Calculations on the aqueous Si(OSiH3)2F-OSiH3 + F⁻ reaction (Si–O cleavage, SiO2 cluster model) (explicit solvation by 3 further H2O, 1 mol dm⁻³ etchant, by an associative mechanism) with PBE0-D3(BJ)/SMD//B3LYP-D4 (remark: this method missed its lab check) yield a ΔG(separated reactants → adduct IM3) at 25 °C of 67.1 kJ/mol, a Gibbs free energy of the fourth transition state (Si-O bond cleavage) relative to the separated reactants at 25 °C of 70.1 kJ/mol and a G_rel of the product complex (25 °C, reference: infinitely separated reactants) of 23.4 kJ/mol. Calculations on Co substituting for Si at the coincidence interface of B20 CoSi(001) with N-terminated TiN(111) (Γ = 1/1.15 nm⁻² (antisite atoms), 6:15 surface-cell registry, azimuthal rotation 0°, TiN strained 1.5% and -2.4%) with PBEsol (remark: the same calculation in r2SCAN missed its lab check; an idealized interface, with no sites tried inside the TiN; the interface was relaxed in a higher electronic state) yield a Rice–Wang change in the work of separation per antisite atom on the CoSi fracture surface (negative if embrittling) of 0.60 eV. With RPBE//rev-vdW-DF2, we obtain for the reaction Ir(cyclo[CH2CHCHCHCHCH])(MeCp)* → Ir(MeCp)* + cyclo[CH2CHCHCHCHCH]* on Ir(111) (remark: this method puts whole depositions too far uphill) a reaction energy relative to isolated adsorbed species, without coadsorbate interactions of -1.55 eV. With PBEsol on HSE06 geometries, we obtain for interstitial O in 4H-SiC [P63mc] (4H polytype, charge +1, spin 1/2, about Cs symmetry, nucleus: Si with 4 C at 1.81 to 1.87 Å, 1.81 Å from the atom with the most spin, mean of 2 alike) (remark: the isotropic part lacks core polarization) a ²⁹Si Fermi contact term of 25.0 MHz and an axial spin-dipolar term b of the ²⁹Si A-tensor (A∥ = a_iso + 2b) of 1.02 MHz. With harmonic transition-state theory on optB88-vdW//rev-vdW-DF2, we obtain for AlH(CH3)2Cl* → AlH(CH3)Cl* + CH3* on Al-terminated γ-TiAl(110) (remark: the same calculation in rev-vdW-DF2 missed its lab check on barriers; a lower path, on which other bonds change too, may exist; further bonds break past the saddle) a lg(k_rev/s⁻¹) at 300 °C, site-normalised, unit coverages of 8.4. Calculations on the gas-phase dissociative ionization e⁻ + ScOCl → ScCl + O⁺ + 2 e⁻ with CCSD(T)//ωB97X-D3(BJ) (remark: not checked against measurements; a ground state's spin is unsure) yield a thermochemical threshold at 0 K of 20.61 eV. Calculations on Si on Ti's site in Al3Ti [I4/mmm] (D022 structure) with r2SCAN (remark: not checked against measurements) yield a formation energy relative to the most stable Si site in the extreme Al-rich limit, where a native defect has zero formation energy of 0.99 eV, a formation energy relative to the most stable Si site in the extreme Ti-rich limit, where a native defect has zero formation energy of 3.64 eV and a defect formation energy relative to the lowest-energy Si site, with chemical potentials halfway between their extremes of 2.31 eV. With optB88-vdW//PBE0-D3(BJ), we obtain for the gas-phase reaction Hf(CH3)2Cp2 → HfCp2 + C2H6 (remark: not checked against measurements; a ground state's spin is unsure) a molar reaction enthalpy at 298 K of 220.4 kJ/mol.